DFT results

formula & symmetry & functional & cell volume per atom [Å3/atom] \\
\hline
cubic CuNiYLa & F4̄3m, no. 216 & PBEsol & 20.8 \\